Task: estimate the LAK with a full core hole on r2SCAN geometries result for an O atom (neighbours Zn at 1.97 Å (which has 4 O), In at 2.09 Å (5 O), In at 2.20 Å (6 O), In at 2.20 Å (6 O)) in amorphous InGaZnO_x (In/Ga/Zn molar ratio 10/1/1) (quenched sample no. 2, free of defects, convolved with a 1 eV broadening function, energies calibrated on the observed peak of ZnO) (remark: such values missed their lab check; a learned potential made the glass).
Answer: E_onset (O K-edge, σ = 0.25 Mb) 532.04 eV, O K-edge XAS centroid (528–548 eV) 538.43 eV, position of the 1st of 2 absorption peaks at the O K edge 534.1 eV and hν at the 2nd of 2 O K-edge absorption maxima 539.3 eV